First-principles data

transition-state theory on ωB97M-V//r²SCAN+rVV10 predicts that the reaction O-H* + Ru(tmm)(CO)3 → O-Ru(CO)3(tmm·H)* (Ru(tmm)(CO)3 = tricarbonyl(trimethylenemethane)ruthenium) at a full inhibitor layer of benzotriazole (bound by benzotriazole + OH* → C6H4N3* + H2O; 2.1 per nm²), less one molecule per cell, on amorphous SiO2 with 4.1 OH per nm² (1.45 nm² cell, gas at 10 Pa) (remark: not checked against measurements; a lower path may exist; one patch of a glass that a learned potential made; the reference layer relaxed to a lower form; the slab has a lower form; with estimated vibrations) has a kB T² d ln k/dT for the reaction from the adsorbed state at 250 °C of 1.69 eV, a log10(k/s⁻¹) from the adsorbed state at 250 °C of -3.3, a log10 of the reverse rate constant in s⁻¹ at 250 °C of -3.7 and a log10 of the forward rate per site in s⁻¹ at 250 °C, ignoring the reverse reaction of -10.1. transition-state theory on optB88-vdW//r²SCAN+rVV10 predicts that the reaction [C2H3O2]* + Zr(NMe2)4 → NMe2* + [C2H3O2]Zr(NMe2)3* (Zr(NMe2)4 = tetrakis(dimethylamido)zirconium) at a full inhibitor layer of acetic acid (bound by AcOH → C2H3O2* + ½ H2; 5.6 per nm²) on bare TiN(100) (1.78 nm² cell, gas at 10 Pa) (remark: not checked against measurements; a higher saddle may lie on the way; an unconfirmed saddle; its electronic state is in doubt; with estimated vibrations) has a kB T² d ln k/dT for the reaction from the adsorbed state at 250 °C of 2.06 eV, a log10(k/s⁻¹) from the adsorbed state at 250 °C of -12.4 and a log10 of the forward rate per site in s⁻¹ at 250 °C, ignoring the reverse reaction of -21.8. transition-state theory on ωB97M-V//r²SCAN+rVV10 gives the reaction [C5H7O2]* + Ru(tmm)(CO)3 → [C5H7O2]Ru(tmm)(CO)2* + CO (Ru(tmm)(CO)3 = tricarbonyl(trimethylenemethane)ruthenium) at a full inhibitor layer of acetylacetone (enol) (bound by Hacac + NH2* → C5H7O2* + NH3; 3.4 per nm²) on amorphous Si3N4 surface with 4.3 NH2 nm⁻² and 4.3 NH nm⁻² (1.16 nm² supercell, gas pressure 10 Pa) (remark: not checked against measurements; from a constrained structure, not a true saddle; its edge-sharing tetrahedra may be unusually reactive; one patch of a glass that a learned potential made; the slab has a lower form; with estimated vibrations) a kB T² d ln k/dT for the reaction from the adsorbed state at 250 °C of 1.96 eV, a log10(k/s⁻¹) from the adsorbed state at 250 °C of -5.4, a log10 of the reverse rate constant in s⁻¹ at 250 °C of 3.3 and a log10 of the reactive uptake coefficient at 250 °C of -19.0. transition-state theory on HSE06-D3(BJ)//r²SCAN+rVV10 gives the reaction [C2H3O2]* + Mo(C6H6)2 → [C2H3O2]Mo(C6H6)* + C6H6 at a full inhibitor layer of acetic acid (bound by AcOH + OH* → C2H3O2* + H2O; 5.4 per nm²), less one molecule per cell, on amorphous Al2O3 surface bearing 7.2 OH groups per nm² (1.11 nm² supercell, gas pressure 10 Pa) (remark: not checked against measurements; a lower path may exist; from a constrained structure, not a true saddle; one patch of a glass that a learned potential made; the constraint may raise the top; the reference layer relaxed to a lower form; the slab has a lower form; the true top may be higher; with estimated vibrations) a kB T² d ln k/dT for the reaction from the adsorbed state at 250 °C of 2.62 eV and a log10(k/s⁻¹) from the adsorbed state at 250 °C of -13.6.